DFT results

Task: estimate the r²SCAN molecular dynamics result for the recoil ejection of O from the surface of initially bare W(110), then modified (added O: 4.7 per nm²) (kick along the outward normal to the O atom, which has 3 O-W bonds to the surface and lies 0.01 Å below the highest atom, 0.85 nm² cell at 0 K, one trajectory after a recoil of 7.779 eV).
Answer: maximum force opposing ejection of the O atom 5.46 eV/Å, height of the O atom above its initial position when the force peaks 0.71 Å, trajectory angle to the surface normal upon detachment of the oxygen 5 deg, tangential kinetic energy of the oxygen atom as it breaks free of the surface 0.00 eV, Ek(slab) when the O gets clear of the surface 0.13 eV and Δr_max of the slab atoms as the ejected O comes clear 0.08 Å

Q: What does r2SCAN give for a Ga atom (neighbours O at 1.81, 1.89 and 1.97 Å; H at 1.53 Å; nearest metal In at 3.09 Å; 1.53 Å from the defect) at interstitial H (charge -1; as H on metal; nearest metals Ga at 1.5 Å, Ga at 3.2 Å and In at 4.0 Å) in a-InGaZnO4 at a low density of 4.75 g/cm³ (remark: not checked against measurements; a learned potential made the glass; usually not the lowest form at this charge; without the cell's charged background, about 0.2 eV higher per unit of positive charge; with the core hole its sign may differ)?
A: The initial-state ΔBE(Ga 1s) vs. the Ga mean in the defect-free film is -0.03 eV and the change in the atom's initial-state Ga 1s binding energy on introducing the defect is -0.15 eV.